Simulation summary

hydroxylated (101) face of α-cristobalite SiO2 with 4.9 OH nm⁻² present as single silanols, band of the C-H stretch of CH bonded to two C and O (one mode per cell) at the reacting site after the step O-HfCl3* + iPrOH → O-HfCl2(OiPr)* + HCl (earlier: HfCl4 binds at O-H and loses Cl as HCl), 1.6 nm² cell; r2SCAN+rVV10 (remark: not checked against measurements; the product may have lower forms); per-cell infrared absorption intensity for light polarized normal to the surface 15 km/mol